Simulation summary

crystal; symmetry; case; theory; remark; surface energy [J/m²]
CdHgSeTe; R3m; (11-20) surface, 9.1 Å film; MACE-MPA-0+D3(BJ) (machine-learned potential); -; 0.30
baddeleyite-type TaNO; -; (001) surface plane, 5.1 Å thick layer; rSCAN; doubtful: it includes the strain energy of another functional's geometry; 1.65
TaTiSi4; Amm2; (010) surface plane, 5.3 Å thick layer; PET-MAD-S 1.6 (machine-learned potential); -; 2.23
Co2MoB4; Immm; (001) surface plane, 12.4 Å thick layer; r2SCAN; -; 2.51
NiCoGeSi; Pmc21; (010) surface plane, 11.6 Å thick layer; SevenNet-0 (machine-learned potential); -; 1.66
Al2NiPt; Pmn21; (100) surface plane, 8.3 Å thick layer; PET-OMat-S (machine-learned potential); -; 1.57
CeCo2Si2; I4/mmm; (100) surface, 7.8 Å film; r²SCAN+rVV10; -; 2.17
niobium monoarsenide; I41md; (100) surface plane, 5.2 Å thick layer; PBE; doubtful: it includes the strain energy of another functional's geometry; 2.23
delta-Ni3Nb; -; (100) surface plane, 6.3 Å thick layer; PET-OMat-S (machine-learned potential); -; 2.23
CuNiCo2; I4/mmm; (100) surface plane, 6.9 Å thick layer; PBE; doubtful: it includes the strain energy of another functional's geometry; 2.08
Ga2CO; P3m1; (11-20) surface, 6.6 Å film; WC; doubtful: it includes the strain energy of another functional's geometry; 1.29
In4AgNi; I422; (100) surface plane, 10.2 Å thick layer; PBE; -; 0.48
B2NP; R3m; (11-20) surface plane, 10.1 Å thick layer; r2SCAN; -; 0.44
Al4Ni3Pt; Cmmm; (100) surface plane, 8.7 Å thick layer; MACE-MPA-0 (machine-learned potential); -; 1.93
CdPbSSe; R3m; (11-20) surface plane, 6.1 Å thick layer; PET-MAD-S 1.6 (machine-learned potential); -; 0.38
ZnHgMg2O4; Amm2; (010) surface plane, 4.0 Å thick layer; r2SCAN; doubtful: the cells may differ in a second way, such as a distortion that only some of them made, so their differences needn't come from the stated change; 3.09
GeSiO4; P-421m; (001) surface plane, 16.7 Å thick layer; PET-OMat-S (machine-learned potential); -; 2.31
C14 Laves phase Cu3Mg2Si; -; (10-10) surface plane, 4.3 Å thick layer; AM05; doubtful: it includes the strain energy of another functional's geometry; 1.59
TiTaO4; Cmmm; (010) surface plane, 13.6 Å thick layer; PBE; -; 0.41
cubic GaMo4S8; -; (001) surface plane, 4.8 Å thick layer; SevenNet-0 (machine-learned potential); -; 0.31
cotunnite-type barium dichloride; -; (001) surface plane, 18.7 Å thick layer; PET-MAD-S 1.6 (machine-learned potential); -; 0.33
IrRu; P-6m2; (11-20) surface plane, 9.5 Å thick layer; PBEsol; -; 3.78
chalcopyrite silver indium disulfide; I-42d; (110) surface plane, 6.3 Å thick layer; PET-OMat-S (machine-learned potential); -; 0.35
SrCu2As2; I4/mmm; (101) surface, 3.9 Å film; PBEsol; -; 0.80